PbZn₃Te₄ [I-42m]; PBEsol; effective mass of electrons 0.20 m_e
cubic KCdF₃ [Pm-3m]; PBEsol+D3; formation energy -2.68 eV atom⁻¹
ZrSiS4 [I41/amd]; PBEsol; polycrystalline shear modulus in the Voigt-Reuss-Hill approximation 42.29 GPa; E_VRH 109.6 GPa; C11 150.4 GPa; C12 30.90 GPa; C13 60.75 GPa
SbGaF₆ [R-3]; PBEsol; volume per atom 14.7 Å^3/atom
Ru2Co2Al7 [C2/m]; MACE-MPA-0 (machine-learned potential) (remark: doubtful: it relaxed to a cell whose proportions differ from the given one's by over 8%; without LO-TO splitting); ω_max(Γ) 460 cm^-1
In₂O₃ [Cmc2₁]; PBEsol; formation energy -1.31 eV atom⁻¹; vs experiment: In2O3 (Ia-3): formation enthalpy -221.3 kcal/mol, or -1.919 eV/atom (298 K)
Cs2NiTeO6 [P-3m1], at 16 GPa; PBEsol; volume per atom 13.9 Å^3/atom
MnS6F2 [C2/m], spins ferromagnetic; PBEsol+U+SOC; largest local spin magnetic moment μ_spin 4.642 Bohr magnetons; magnitude of the largest atomic orbital magnetic moment 0.002 Bohr magnetons
ordered PbSnSe₀.₅S₁.₅ [Cmmm], +1% uniaxial strain along [001], other dimensions held; r2SCAN; strain energy E_s 0.723 meV atom⁻¹; uniaxial stress (+ tensile, − compressive) 0.905 GPa
Cu₂CdSnTe₄ [Aem2]; EV93; calculated energy band gap 0.00 eV
trirutile Li₂TiF₆, +1.6% biaxial strain in the (100) plane; PET-MAD-S 1.6 (machine-learned potential); strain energy E_s 1.718 meV atom⁻¹; average of the two in-plane principal stresses (tension taken as positive) 1.596 GPa
C₆H₇NO₃ [P2₁/m]; HLE17; calculated energy band gap 3.41 eV
Ba₂Lu₂O₅ [P4/mmm]; HISS+SOC; calculated energy band gap 4.08 eV
CsAlAsH [P3m1], +2.4% biaxial strain in the (0001) plane, other dimensions held; HSE06; effective mass of electrons 0.18 m_e
FePd3Ni2 [Cmmm]; r2SCAN; bulk modulus B_0 191 GPa
SiO₂ [Ia-3d], +1.5% biaxial strain in the (111) plane; DD-PBE0; calculated energy band gap 10.58 eV; vs experiment: unstrained SiO2 (amorphous, fused silica): band gap 9.0 eV (298 K)